First-principles data

| formula | symmetry | system | experiment | method | remark | electron band mass [m_e] |
|---|---|---|---|---|---|---|
| InGa2Al2As5 | I-4m2 | +3% biaxial strain in the (001) plane, other dimensions held | - | PBEsol | doubtful: the gap is so narrow that the bands may be inverted | 0.02 |
| tetragonal copper mercury iodide | - | - | - | LDA | doubtful: the gap is so narrow that the bands may be inverted | 0.11 |
| orthorhombic Ti2ZrBa3O9 | Pmm2, no. 25 | ε_biax = +1.2% in the (001) plane | - | LDA | - | 0.69 |
| Pb2HfTiO6 | Pmm2 | - | - | PBEsol | doubtful | 1.04 |
| orthorhombic ZnPbSSe | Pmm2, no. 25 | - | - | GLLB-SC | - | 0.34 |
| hexagonal Ga2Zn4O7 | P6_3/mmc, no. 194 | uniaxially strained by +0.75% along [11-20] | - | PBEsol | - | 0.17 |
| Sr2HfTiO6 | Pmm2 | - | - | r²SCAN | - | 1.34 |
| SiO2 | Ima2 | - | SiO2 (amorphous): electron mass 0.5 m_e (film, tunnelling effective mass, thermally grown thin oxide, Fowler-Nordheim tunnelling) | PBE+D3 | - | 0.60 |
| orthorhombic barium indate (Ba2In2O5) | Ima2, no. 46 | uniaxially strained by -2.25% along [100] | - | PBEsol | - | 0.26 |
| cubic TlScCs2Cl6 | Fm-3m, no. 225 | - | - | PBEsol | - | 1.62 |
| orthorhombic zinc metasilicate (ZnSiO3) | Imm2, no. 44 | - | - | PBEsol+D3 | - | 0.34 |
| dwornikite (H2NiSO5) | - | uniaxially strained by +1% along [001] | - | PBE | doubtful | 4.41 |
| tetragonal MoW3O12 | I4mm, no. 107 | - | - | PBE | doubtful | 0.23 |
| Li2O | Fm-3m | at 4.5 GPa | - | PBE | - | 0.52 |
| rhombohedral AlInMgO4 | R3m, no. 160 | external pressure of 1.5 GPa | - | RPBE | - | 0.32 |
| tetragonal rutile stannic oxide | - | - | electron mass 0.3 m_e (density-of-states) | LDA | - | 0.19 |
| ferroelectric orthorhombic hafnia | - | uniaxially strained by +1% along [100] | - | PBEsol | - | 1.78 |
| GaAl7N8 | P4/mmm | - | - | PBEsol | - | 0.68 |
| orthorhombic AlGaN2 | Pmn2_1, no. 31 | ε_biax = +3% in the (100) plane | - | GLLB-SC | - | 0.25 |
| La2Y2Lu2O9 | P3m1 | -1.2% uniaxial strain along [0001] | - | PBE | doubtful | 1.98 |
| Ca3SnI8 | P3m1 | +1% biaxial strain in the (0001) plane | - | LDA | - | 0.37 |
| triclinic Al2Li2SiGe3O12 | P1, no. 1 | uniaxially strained by -1.6% along [100] | - | PBE | - | 0.45 |
| CdZn3Te4 | Cm | -1.5% biaxial strain in the (001) plane | - | WC | - | 0.08 |
| cubic PbHfSr2O6 | Fm-3m, no. 225 | - | - | PBE | - | 0.31 |